formula & space group & system & functional & remark & result \\
\hline
monoclinic Au1 Br4 Tl1 & No. 12 & - & r2SCAN & - & mean electron effective mass 0.64 electron masses \\
monoclinic Be2 Mg1 Se3 & No. 9 & (010) surface, thickness t = 5.8 Å & r2SCAN & - & ionization potential 5.91 eV \\
ZrTiAs2 & P63mc & - & r2SCAN & - & lattice constant a 3.741 Å; lattice constant c 12.46 Å; density 6.354 g/cm³; mean distance to the nearest neighbour 2.607 Å; shortest distance between two atoms 2.539 Å \\
hexagonal B6 Mo1 V2 & No. 191 & Ti$_{V}$ defect, 1 out of 6 & PBEsol & - & density of states within about 0.4 eV of the Fermi level 0.404 states/eV per atom \\
cubic Ba2 Ir1 Nb1 O6 & No. 225 & - & vdW-DF-cx & - & theoretical widest gap near the Fermi level 1.171 eV; theoretical gap between filled and empty levels 1.171 eV \\
rhombohedral Ag1 Au1 Pt2 Sc4 & No. 166 & (11$\bar{2}$0) surface, thickness t = 11.7 Å & LDA & - & work function 3.39 eV \\
tetragonal Gd1 Rb1 Te4 & No. 125 & (100) surface, thickness t = 13.5 Å & SevenNet-0 (machine-learned potential) & - & surface energy 0.30 J/m² \\
monoclinic Ni3 Pt1 Rh1 & No. 8 & - & PBEsol & - & spin polarisation near the Fermi level -24.13 %; largest spin moment on one atom 0.655 μB; energy of mixing from RhNi4 and RhPt4 in the I4/m structure -30.48 meV/atom \\
trigonal Ir1 Pd1 Rh1 & No. 164 & - & r2SCAN+SOC & - & density of states within about 0.2 eV of the Fermi level 1.243 states/eV per atom \\
hexagonal Be1 S1 Te2 Zn2 & No. 186 & Cl$_{S}$ defect, 1 out of 8 & GAM & doubtful: the moment doesn't fit the electron count, so bands are partly filled on this k-mesh & net spin moment of the cell 0.557 μB; largest spin moment on one atom 0.036 μB \\
monoclinic As5 Mo4 P3 & No. 8 & - & HSE06 & - & density of states within about 0.4 eV of the Fermi level 0.204 states/eV per atom \\
monoclinic Ba1 Cr1 O4 Sr1 & No. 11 & - & HSE06 & - & net magnetic moment 0.29 μB per atom \\
trigonal Ge1 Si10 Sn1 & No. 156 & C$_{Si}$ defect (site 9 of 10), 1 out of 40 & LDA & doubtful: it includes the strain energy of another functional's geometry & substitution energy 2.17 eV \\
monoclinic Hg1 Mg2 Se5 Zn2 & No. 8 & - & HSE06 & - & theoretical widest gap near the Fermi level 1.494 eV; theoretical gap between filled and empty levels 1.494 eV \\
FeRh4PtGa2 & P4/mmm & - & r2SCAN & doubtful & volume 13.8 Å³ per atom \\
orthorhombic Ba2 Ga3 Pt4 Sb1 & No. 21 & Y$_{Ba}$ defect, 1 out of 6 & r2SCAN+D3(BJ)-ATM & - & density of states within about 0.4 eV of the Fermi level 0.387 states/eV per atom \\